SrPtZn (space group Ima2) was studied in SevenNet-l3i5 (machine-learned potential), where its shear modulus (Hill average) equals 16.82 GPa, its Young's modulus (Hill average) equals 46.24 GPa, its Poisson's ratio (Hill average) equals 0.375, its longitudinal speed of sound in a polycrystal equals 3.140 km/s, its transverse speed of sound in a polycrystal equals 1.405 km/s and its elastic Debye temperature equals 166.9 K.